DFT results

Formula & Space group & Method & ⟨d$_{NN}$⟩ (Ge site, 6-fold coordination) [Å] \\
\hline
monoclinic ordered GeS$_{1.25}$Te$_{0.25}$Se$_{0.5}$ & Cm, monoclinic & DFT-r2SCAN & 2.515 \\
GeSi2O6 & C2/c & DFT-r2SCAN & 1.909 \\
Ge6SSe5 & C2/m & DFT-PBE & 2.814 \\
monoclinic GeO$_{6}$Sr$_{2}$Zr & C2/m, monoclinic & DFT-PBE & 1.929 \\
monoclinic Ge$_{5}$Mo$_{3}$Ti$_{3}$ & Cm, monoclinic & DFT-PBE & 2.579 \\
Ge4S6TeSe & Pm & PBE+D3(BJ) & 2.495 \\
monoclinic Ge$_{2}$HfO$_{8}$Si & C2/m, monoclinic & DFT-r2SCAN & 1.908 \\
monoclinic GeMoS$_{2}$Se$_{2}$ & Cm, monoclinic & rev-vdW-DF2 & 2.667 \\
Pb5GeS4Se2 & C2/m & DFT-PBE & 2.863 \\